Simulation summary

Q: What does PET-OMat-S (machine-learned potential) give for chalcopyrite copper aluminum sulfide?
A: The formation energy per atom is -0.8 eV per atom.

Task: estimate the DFT (PBE) result for HfGeZrTiO8 [P2, no. 3].
Answer: formation energy per atom -2.9 eV per atom

Task: estimate the DFT (PBEsol) result for In5Ga2AlP8 (indium gallium aluminum phosphide) [Pm, no. 6].
Answer: formation energy per atom -0.3 eV per atom

Q: What does MACE-MPA-0 (machine-learned potential) give for a sheet of In4Te3S?
A: The formation energy per atom is -0.4 eV per atom.

Task: estimate the DFT (LDA) result for ZrHfGe2O8 [I-4m2, no. 119].
Answer: formation energy per atom -3.0 eV per atom

Task: estimate the SevenNet-0 (machine-learned potential) result for AlGa2Li3SO5 [P1, no. 1].
Answer: formation energy per atom -1.9 eV per atom

Task: estimate the PBE+D3(BJ) result for InGaSe2 (indium gallium selenide) [Cm, no. 8].
Answer: formation energy per atom -0.5 eV per atom

Task: estimate the PBE+D3(BJ) result for SiSeS [Ima2, no. 46].
Answer: formation energy per atom -0.6 eV per atom

Task: estimate the DFT (r2SCAN) result for BiSbS3 [P21/m] (remark: doubtful: it includes the strain energy of another functional's geometry).
Answer: formation energy per atom -0.3 eV per atom

Q: What does DFT (PBE) give for Ge4Bi3SbTe10 [Pm, no. 6]?
A: The formation energy per atom is -0.1 eV per atom.

Q: What does MACE-MPA-0 (machine-learned potential) give for Ca2MgNi3H9 (calcium magnesium nickel hydride) [P-3m1, no. 164]?
A: The formation energy per atom is -0.4 eV per atom.

Q: What does AM05 give for epsilon-tantalum mononitride [P-62m, no. 189] (remark: doubtful: it includes the strain energy of another functional's geometry)?
A: The formation energy per atom is -1.5 eV per atom.
Experimentally, TaN (phase not stated) has a formation enthalpy of -252.3 kJ/mol (298 K).

Q: What does PET-OMAD-S (machine-learned potential) give for TiS3 (titanium trisulfide) [P2_1/m, no. 11] (remark: doubtful: it includes the strain energy of another functional's geometry)?
A: The formation energy per atom is -1.1 eV per atom.

Task: estimate the SevenNet-l3i5 (machine-learned potential) result for BaAu2PbO4 (barium gold lead oxide) [C2/m, no. 12].
Answer: formation energy per atom -1.1 eV per atom

Q: What does MS2 give for Sc2In3AlN6 (scandium indium aluminum nitride) [P3m1, no. 156] (remark: doubtful: it includes the strain energy of another functional's geometry)?
A: The formation energy per atom is -0.8 eV per atom.

Q: What does PET-MAD-S 1.6+D3(BJ) (machine-learned potential) give for In2Al2P2AsSb [Pmm2, no. 25]?
A: The formation energy per atom is -0.4 eV per atom.

Q: What does PET-OMat-S (machine-learned potential) give for Zr2Ti3MoN6 (zirconium titanium molybdenum nitride) [Cm, no. 8]?
A: The formation energy per atom is -1.5 eV per atom.

Task: estimate the DFT (r2SCAN) result for Ge2Sb4Se3Te5 [Cm, no. 8] (remark: doubtful: it includes the strain energy of another functional's geometry).
Answer: formation energy per atom -0.1 eV per atom

Task: estimate the PBE+D3(BJ) result for SnPtSe4 (tin platinum selenide) [C2/c, no. 15].
Answer: formation energy per atom -0.4 eV per atom

Task: estimate the SevenNet-0 (machine-learned potential) result for PdNiGeSi [P21/m].
Answer: formation energy per atom -0.5 eV per atom

Q: What does MACE-MPA-0+D3(BJ) (machine-learned potential) give for CaSrPCl [P4/mmm, no. 123]?
A: The formation energy per atom is -1.7 eV per atom.

Q: What does PET-OMat-S (machine-learned potential) give for ZrHf2CN2 [Pm, no. 6]?
A: The formation energy per atom is -1.6 eV per atom.

Q: What does DFT (PBEsol) give for TiSi (titanium monosilicide) [Cmmm, no. 65]?
A: The formation energy per atom is -0.6 eV per atom.
When TiSi (orthorhombic, Pnma) is measured, the formation enthalpy is -39.2 kcal/mol.

Q: What does DFT (LDA) give for Mo4S7Se [P3m1, no. 156] (remark: doubtful: it includes the strain energy of another functional's geometry)?
A: The formation energy per atom is -1.0 eV per atom.

Q: What does DFT (LDA) give for CdZnTe2 (cadmium zinc telluride) [P3m1, no. 156] (remark: doubtful: it includes the strain energy of another functional's geometry)?
A: The formation energy per atom is -0.3 eV per atom.

Q: What does PET-MAD-S 1.6 (machine-learned potential) give for LaCuSb2 (lanthanum copper antimonide) [P4/nmm, no. 129]?
A: The formation energy per atom is -0.8 eV per atom.

Task: estimate the PBE+D3(BJ) result for SnMoS4 (tin molybdenum sulfide) [Cm, no. 8].
Answer: formation energy per atom -0.4 eV per atom

Task: estimate the DFT (r2SCAN) result for a 2D form of NbGaS2Se2 [Pm, no. 6] (layer number N = 1) (remark: doubtful: it includes the strain energy of another functional's geometry).
Answer: formation energy per atom -0.7 eV per atom

Task: estimate the r2SCAN+rVV10 result for Bi4Sb2Te9 [C2/m, no. 12] (remark: doubtful: it includes the strain energy of another functional's geometry).
Answer: formation energy per atom -0.2 eV per atom

Task: estimate the MACE-MPA-0 (machine-learned potential) result for SnGe2Se2Te [P3m1, no. 156].
Answer: formation energy per atom -0.2 eV per atom

Q: What does PBE+D3(BJ) give for InGa3Se4 (indium gallium selenide) [P1, no. 1]?
A: The formation energy per atom is -0.5 eV per atom.

Task: estimate the r2SCAN+D3(BJ)-ATM result for AlIn2Ga5As8 (aluminum indium gallium arsenide) [I-4m2, no. 119].
Answer: formation energy per atom -0.4 eV per atom